Computed values

Compound	Symmetry	Functional	Volume per atom [A^3/atom]
In2N3Sc	No. 164	DFT-r2SCAN	12
Ga2GeNi3	No. 12	DFT-r2SCAN	13
ZnCo2HfO6	Pna21	r2SCAN+U	10
Pd3Te2	No. 113	DFT-r2SCAN	22